Simulation summary

Q: What does PBEsol give for O3-NaRhO2 (carriers: electrons, per-atom: 0.1)?
A: The superconducting critical temperature Tc with 0.1 extra electrons per atom is 12.2 K, the anisotropic Tc at a doping of 0.1 electrons per atom is 12.6 K, the e-ph coupling parameter at an excess electron concentration of 0.1 per atom is 0.81 and the logarithmic moment ω_log of the Eliashberg function at a doping level of 0.1 e⁻/atom is 22.3 meV.

Q: What does PBEsol give for ordered Mg0.5Hg0.5O [R-3m] (carriers: electrons, per-atom: 0.1)?
A: The superconducting critical temperature Tc with 0.1 extra electrons per atom is 4.8 K, the anisotropic Tc at a doping of 0.1 electrons per atom is 6.4 K, the e-ph coupling parameter at an excess electron concentration of 0.1 per atom is 0.65 and the logarithmic moment ω_log of the Eliashberg function at a doping level of 0.1 e⁻/atom is 17.4 meV.